Calculated properties

PtCeP [P6₃/mmc, No. 194]; r2SCAN meta-GGA; G: 52 GPa; modulus of elasticity: 136 GPa